Calculated properties

[DFT-HSE06] Al3CuY3Si2 (P31m), Ga substitutional on Al, 1 of 9 replaced: DOS near EF (about ±0.4 eV) = 0.324 states/eV per atom
[v2-sregTM] InZnHf2, thin (110)-oriented layer, approx. thickness 8 Å, Ga instead of the outermost In: work function = 3.90 eV
[r²SCAN+D3(BJ)] 6R-TaSe2 (R3m), As substituting for Ta (site 2 of 2), 1 in 8: DOS near EF (about ±0.4 eV) = 0.331 states/eV per atom
[DFT-PBEsol] Nb3Ga2C (P4132), V substituting for Nb, 1 in 12: substitutional energy = 0.29 eV
[r²SCAN+D3(BJ)-ATM] cubic antiperovskite Ca3GeO, Ti substitutional on Ca, 1 of 24 replaced (remark: doubtful): substitutional energy = 1.97 eV
[r²SCAN+rVV10] Ni3Zr2Hf2As8 (P-4m2): DOS near EF (about ±0.4 eV) = 0.398 states/eV per atom
[DFT-PBEsol] PtSnHfS6, Bi substitutional on Pt in a sheet, 1 of 4 replaced: substitutional energy = 1.22 eV
[DFT-HSE06] Zr6MnInBi (P-6): DOS near EF (about ±0.4 eV) = 0.738 states/eV per atom
[rev-vdW-DF2] MoTa4S3Se7 (Cm), P substitutional on S (site 3 of 3), 1 of 9 replaced: DOS near EF (about ±0.4 eV) = 0.543 states/eV per atom
[DFT-r2SCAN] TiRuIrAl (F-43m): effective mass of electrons = 0.43 m_0
[DFT-PBEsol] PbSnCdBeAs4 (I-4): mean atomic volume = 25.3 A^3/atom
[rev-vdW-DF2] SrAuZnSi2 (I-4m2), (100) surface, 6.4 Å film (remark: doubtful: it includes the strain energy of another functional's geometry): surface formation energy = 1.07 J m⁻²
[r²SCAN+D3(BJ)] Y3IrAl3SnGe (P3), neutral Ge-on-Al antisite, 27-atom cell: DOS near EF (about ±0.4 eV) = 0.318 states/eV per atom
[DFT (LDA)] GeO (Pca21), sheet, 1 layer: effective mass of electrons = 0.97 m_0
[HISS] ordered In0.375Ga0.625Se0.5S0.5 (Pm), two-dimensional crystal, 1L nanosheet: effective mass of electrons = 0.28 m_0
[DFT-PBEsol] VRbBr3 (P6_3/mmc), (10-10) surface, d_slab = 6.3 Å: largest on-site spin moment = 2.472 μB